DFT results

r2SCAN+U predicts that La₈Cu₇O₁₉ in P1̄ has an energy of formation of -2.54 eV per atom. r2SCAN+rVV10 predicts that Zn₂PI in I4̄2d has an energy of formation of -0.43 eV per atom. HSE06 gives MgZr4N6 in C2 an energy of formation of -1.57 eV per atom. r2SCAN predicts that Pb₃LaTiNb₃O₁₄ in P1 has an energy of formation of -2.65 eV per atom. r2SCAN+rVV10 predicts that InSn3As in Pmn21 has an energy of formation of -0.12 eV per atom. r2SCAN predicts that Re₂CoGaGe₄ in P4̄n2 has an energy of formation of 0.08 eV per atom. r2SCAN gives ScHfN₂ in P4/mmm an energy of formation of -2.11 eV per atom. PBEsol gives Sc₂Cu₃Al₅ in Cmc2₁ an energy of formation of -0.41 eV per atom. r2SCAN+rVV10 predicts that K₂PdP₂ in Cmcm has an energy of formation of -0.41 eV per atom. r2SCAN+rVV10 predicts that Ca₂MgTe₃ in P2/m has an energy of formation of -1.57 eV per atom. r2SCAN gives ZnSc2O4 in Fd-3m an energy of formation of -3.19 eV per atom. r2SCAN predicts that HgSi₁₈C₁₈ in P3m1 has an energy of formation of -0.25 eV per atom.